First-principles data

compound, space group, case, experiment, method, remark, result
Ta, Fd3̄m, -, "Ta (Im-3m): Poisson's ratio 0.342 (fiber), longitudinal speed of sound 4.1 km/s (polycrystal, 293 K), transverse speed of sound 2036 m/s, or 2.036 km/s (293 K); Ta (phase not stated): Debye temperature 240 K (mostly from low-temperature calorimetry)", r²SCAN, -, Poisson's ratio (Hill average) 0.367; longitudinal speed of sound in a polycrystal 4.183 km/s; transverse speed of sound in a polycrystal 1.917 km/s; elastic Debye temperature 242.7 K
Tl-2212 (Ba₂CaCu₂Tl₂O₈), -, +1.6% uniaxial deformation along [100], -, PBEsol+DMFT, -, largest lasting moment of a d shell in the paramagnet 0.137 μB; largest instantaneous moment of a d shell 0.732 μB; mass enhancement of the quasiparticles 1.464
TlCrO2Cl2, Pmm2, spins alternating (001) planes, -, r²SCAN+rVV10, -, magnetic moment 0.00 μB/atom
Ba2CdS3, P-3m1, -, -, TASK, doubtful, hole mass (harmonic mean over directions) 0.912 m_e